short-circuited W(110)/Hf0.5Zr0.5O2(001)/W(110) capacitor with a polar Pca2_1 film, 8 cation planes thick, ordered alloy, bcc W strained to fit the film, abrupt single-domain model, polarization counted from cubic fluorite, polarized from bottom to top, with one added O atom in the bottom electrode, one per 79 Å², neutral cell by PBEsol with a finer k-mesh on r2SCAN+rVV10 geometries (remark: not checked against measurements; the added atom left the layer that it was put in) => uncorrected formation energy of the extra O referenced to O2 at 0 K -0.91 eV